Calculated properties

HSE06 on r2SCAN geometries gives an O atom (bonded to 1 In, 1 Ga and 2 Zn; 3.96 Å from the defect) at interstitial H (charge -1; as a hydroxyl; nearest metals Zn at 2.4 Å, Zn at 2.4 Å, Ga at 3.1 Å, In at 3.4 Å and Ga at 3.4 Å) in amorphous multicomponent oxide with In, Ga and Zn cations in a mole ratio of 1:1:4 (remark: such values missed their lab check; a learned potential made the glass; metals trap two of the electrons, and in HSE06 such forms are almost never as stable as charge +1; the sign means little, as η is near 1) a NQCC C_Q for ¹⁷O of 1.90 MHz.

rev-vdW-DF2 on r2SCAN+rVV10 geometries predicts that one H2O molecule in hydrogenated amorphous silicon carbide (a-SiC:H, 42 at.% H, Si₄₀C₄₄H₆₀ cell) (at one cell's lowest site, centred 2.12 Å from the nearest atom of the undisturbed glass, closest contact H to H 1.82 Å) (remark: not checked against measurements; the glass is a bond-switching model) has an incorporation energy relative to the isolated gas species (negative if bound) of -0.16 eV.

transition-state theory on ωB97M-V//r2SCAN+rVV10 predicts that the ligand transfer F* + SiCl(CH3)3 → Cl* + SiF(CH3)3, which hands Cl to the added Al atom (originally bonded to 5 F) on α-AlF3(01-12) with one added AlF3 unit (1.92 nm² cell) (remark: r2SCAN+rVV10 missed its lab check on barriers; the barrier may be largely the molecule's release from another site) has a lg(r/s⁻¹) per free surface site at 250 °C, starting from the gas at a pressure of 1 Torr of -6.8, a lg(r/s⁻¹) per free surface site at 350 °C, starting from the gas at a pressure of 1 Torr of -5.5, a log10(k/s⁻¹) from the adsorbed state at 150 °C of -8.8, a log10(k/s⁻¹) from the adsorbed state at 250 °C of -4.7 and a log10(k/s⁻¹) from the adsorbed state at 350 °C of -1.8.

HSE06 on r2SCAN+rVV10 geometries gives ZrO₂ in the antipolar Pbca structure with a cation-site Ge doping level of 6.25% (clamped to the polar phase's (111) plane at 0% biaxial strain, in its own lowest orientation, one quasi-random Zr30Ge2O64 cell) (remark: not checked against measurements) a HOMO offset relative to the polar Pca2_1 film, with levels aligned at the anions of 0.07 eV and a conduction band minimum relative to that of the polar Pca21 film (aligned at the anions) of -0.49 eV.

GGA-PBEsol predicts that charge-compensated Gd/Ti co-doped polar orthorhombic ZrO₂ (Pca2_1) with Gd on 12.5% and Ti on 6.25% of cation sites and vacancies on 3.12% of O sites (stress-free, one quasi-random Zr26Gd4Ti2O62 cell, single domain, axis 1 the long one and 3 along the polarization as counted from fluorite) (remark: not checked against measurements; the polar phase is strongly distorted) has an e33 of -0.61 C m⁻², an e31 of -0.42 C m⁻², an e32 of -0.53 C m⁻², an e15 of 0.06 C m⁻² and an e24 of 0.81 C m⁻².

RPBE ΔSCF on r2SCAN+rVV10 geometries predicts that an F atom (bonded to Mo, and to Ru of the surface; one of 3 alike) of intact adsorbed MoF6 on (2×2)-O/Ru(0001) (0.25 ML, hcp hollow) (coverage 0.99 per nm²) (remark: not checked against measurements; partly dissociated, with a bond stretched by over 18%) has a F 1s BE shift (after adding the work function of the surface without adsorbates, reference: F attached to Mo in MoF₆ vapor) of -4.46 eV.

r2SCAN on HSE06 geometries predicts that C on Si's site next to interstitial H in 4H-SiC [P63mc] (4H polytype, charge 0, spin 1/2, on the hexagonal site of Si, about Cs symmetry, nucleus: Si with 4 C at 1.88 to 1.94 Å, 3.05 Å from the atom with the most spin, mean of 2 alike) has a spin density integrated over the atom's Voronoi cell of 0.015 electrons.

HSE gives Re on Zr's site in monoclinic ZrO2 [P21/c] a nearest-neighbour Re–O distance, charge state +3 of 1.80 Å, a Re dopant offset from the lattice site at q = +3 of 0.04 Å, a nearest-neighbour Re–O distance, charge state +2 of 1.84 Å, a Re dopant offset from the lattice site at q = +2 of 0.05 Å, a nearest-neighbour Re–O distance, charge state +1 of 1.95 Å and a Re dopant offset from the lattice site at q = +1 of 0.05 Å.

ωB97M-V//ωB97X-D3(BJ) predicts that the gas-phase dissociative electron attachment e⁻ + W(OMe) → W⁻ + OCH3 (remark: not checked against measurements; includes a large, rough spin-orbit shift; a ground state's spin is unsure) has a reaction threshold energy from thermochemistry at 0 K of 3.06 eV.

PBE0-D3(BJ)//ωB97X-D3(BJ) gives dissociative ionization of gaseous SnHBr₂ into SnBr₂ + H⁺ + 2 e⁻ by electron impact (remark: not checked against measurements) a reaction threshold energy from thermochemistry at 0 K of 14.72 eV.

PBE0-D3(BJ)//ωB97X-D3(BJ) predicts that the gas-phase dissociation MgBr(NH2) → Mg(NH2) + Br (remark: not checked against measurements) has a 0 K bond dissociation energy of 4.14 eV.

optB88-vdW//r2SCAN+rVV10 predicts that the reaction [C4H9O3P]H* + MoOCl4 → [C4H9O3P]MoOCl3* + HCl at a full inhibitor layer of butylphosphonic acid (bound by BuPO3H2 + OH* → PC4H10O3* + H2O; 3.4 per nm²) on a-SiO₂ with a surface OH coverage of 4.1 per nm² (1.45 nm² cell) (remark: not checked against measurements; an unconfirmed saddle; one patch of a glass that a learned potential made; the slab has a lower form) has an ETS relative to the separated reactants of 0.03 eV and an activation energy Ea referenced to the adsorbed state of 1.04 eV.

r2SCAN-D4//ωB97X-D3(BJ) gives electron-impact cracking of AsH₂(SH) gas to AsH₂⁺ + SH + 2e⁻ (remark: not checked against measurements) a reaction threshold energy from thermochemistry at 0 K of 12.17 eV.

ωB97X-D3(BJ) predicts that gaseous SiH3(NHtBu) (name: (tert-butylamino)silane) has a ZPVE of 4.483 eV.

detailed balance with unit sticking on optB88-vdW//rev-vdW-DF2 gives the MoOF₃ adsorbate on Mo(321) (remark: the same calculation in rev-vdW-DF2 missed its lab check on binding energies) a log10 k_des (s⁻¹) at 200 °C of -36.1, a log10 k_des (s⁻¹) at 300 °C of -26.4 and a log10 k_des (s⁻¹) at 400 °C of -19.6.

CCSD(T)//ωB97X-D3(BJ) gives the reaction Ru(N₂)(g) + e⁻ → Ru(g) + N₂⁺(g) + 2e⁻ (remark: not checked against measurements; an atom's spin-orbit lowering may be too small) a reaction threshold energy from thermochemistry at 0 K of 16.00 eV.

optB86b-vdW on r2SCAN geometries predicts that Ag diffusion by exchange with a vacancy in NiSi [Pnma] (on Ni's site, paired with a vacancy of Ni, axes b < a < c) (remark: the same calculation in r2SCAN missed its lab check; an upper bound) has a diffusion activation energy at constant vacancy concentration of 2.34 eV.

r2SCAN+rVV10 gives wurtzite AlN with La on 25% of the cation sites, with the dopants filling adjacent basal planes in turn (stress-free, Al36La12N48 cell, uniform polarization reversal through the layered hexagonal structure) a mean anion–cation relative displacement of 1.357 Å and a Z* of an anion averaged over its travel of -2.63 e.

scalar-relativistic r2SCAN gives an isolated neutral Al–Te atom pair (lowest electronic state found, the interaction energy over the bare nuclei's repulsion) (remark: not checked against measurements) a Coulomb screening function at an internuclear distance of 1.8 Å of 0.000304, a Coulomb screening function at an internuclear distance of 2 Å of -0.000366 and a Coulomb screening function at an internuclear distance of 2.2 Å of -0.000698.

CCSD(T)//ωB97X-D3(BJ) gives the gas-phase ion-pair formation e⁻ + Hf(vinyl)Cl3 → HfCl3⁺ + C2H3⁻ + e⁻ (remark: not checked against measurements) a reaction threshold energy from thermochemistry at 0 K of 10.85 eV.

scalar-relativistic MP2 predicts that an isolated neutral Ne–Ir atom pair (lowest electronic state found, relative to the separate atoms) (remark: not checked against measurements; lacks spin-orbit coupling, which matters here; less sure, as one determinant describes the pair poorly) has an interaction energy at a separation of 0.9 Å of 133.0 eV, an interaction energy at a separation of 1 Å of 84.05 eV and an interaction energy at a separation of 2.2 Å of 0.737 eV.

rev-vdW-DF2 predicts that SiClI₂(a) → SiI₂(a) + Cl(a) on the Si-terminated (10-12) face of TaSi₂ (remark: this method missed its lab check) has an activation energy from the adsorbed reactant of 0.35 eV.

r2SCAN+rVV10 predicts that SiMe2Cl2 adsorbed on hydroxylated α-Al2O3(0001), with 15.3 bridging OH per nm² (coverage 0.73 per nm², intact) (remark: not checked against measurements) has an energy of adsorption, negative when adsorption is favorable of -0.54 eV.

GGA-PBEsol gives the densely packed, square-faceted A step on the (111) facet of Al [Fm-3m] (unreconstructed, one layer high, from the vicinal (335) surface with terraces 9.0 Å wide) (remark: the same calculation in r2SCAN+rVV10 missed its lab check; not converged with the slab's thickness or the k-mesh) an energy to form one repeat length of step edge of 266 meV and a formation energy per unit length of step edge of 93.6 meV/Å.

r²SCAN predicts that cubic InAs [F-43m] (remark: the host's gap nearly or wholly closes in this functional) has a force constant k of the In–As stretch (4 nearest As atoms) of 5.2 eV/Å².

B2GP-PLYP-D3(BJ)//ωB97X-D3(BJ) predicts that the gas-phase dissociative electron attachment e⁻ + AlMe2(NSi2H6) → AlMe(NSi2H6) + CH3⁻ (remark: not checked against measurements) has a reaction threshold energy from thermochemistry at 0 K of 3.54 eV.

HSE predicts that a N-on-O antisite defect in Si₂N₂O [Cmc2₁] (charge 0, spin 1/2, about Cs symmetry, nucleus: Si with 4 N at 1.70 to 1.72 Å, 1.7 Å from the atom with the most spin, mean of 2 alike) has a spin density integrated over the atom's Voronoi cell of 0.002 electrons, a PAW-sphere s spin population of the atom of -0.004 electrons, a p-orbital spin population in the atom's PAW sphere of -0.009 electrons and a Nd↑ − Nd↓ in the atom's PAW sphere of 0.007 electrons.

rev-vdW-DF2 predicts that outward diffusion of H at the Si-terminated NiSi2(111) surface (2.0 H atoms/nm², from its most stable site up to 2.58 Å deep to that on the surface) (remark: not checked against measurements) has an overall barrier height excluding zero-point energy of 0.28 eV, a change in the energy barrier on including zero-point energy of -0.08 eV and a pre-exponential factor at 300 °C of 1.2e+13 s⁻¹.

HSE06 (partly with r2SCAN force constants) + T-matrix and Boltzmann transport predicts that a Mg substitutional on In in hexagonal InN (charge -1, no free-carrier scattering, 1e20 defects/cm³, 300 K, relaxation-time approximation) (remark: the same calculation in r2SCAN missed its lab check on dopants that give free carriers; the defect's scattering is probably a little low) has a phonon frequency at 50% cumulative lattice thermal conductivity of 1.7 THz and a phonon mean free path (MFP) at which cumulative κ reaches 50% of the total of 460 nm.

r2SCAN with half a core hole gives an O atom (neighbours Zn at 1.91 Å (which has 3 O), Zn at 1.96 Å (5 O), In at 2.08 Å (4 O); 2.77 Å from the defect) at an O vacancy (charge 0; the missing O was bonded to 1 In, 1 Ga and 2 Zn; nearest metals Ga at 1.7 Å, Zn at 1.7 Å, Zn at 1.9 Å, In at 2.8 Å and Ga at 3.5 Å) in amorphous In-Ga-Zn oxide (In:Ga:Zn = 1:3:6) (remark: such values missed their lab check; a learned potential made the glass) an O K-edge XAS onset shift vs. the same atom in the defect-free structure of -0.64 eV and an E_centroid(with defect) − E_centroid(without defect) for the same atom's O K-edge absorption of 0.12 eV.

HSE06 on r2SCAN geometries gives an O atom (bonded to 2 In and 2 Zn at 1.92 to 2.23 Å) in amorphous multicomponent oxide with In, Ga and Zn cations in a mole ratio of 3:1:2 (defect-free, quenched sample 2) (remark: such values missed their lab check; a learned potential made the glass) a NQCC C_Q for ¹⁷O of -1.87 MHz.

PBE0-D3(BJ)//ωB97X-D3(BJ) predicts that gaseous RuF2(OH) (name: difluoro(hydroxo)ruthenium) (remark: not checked against measurements) has an ionization energy without geometry relaxation of 10.27 eV, an adiabatic ionization energy (AIE) of 9.68 eV and an electron affinity (vertical) of 2.01 eV.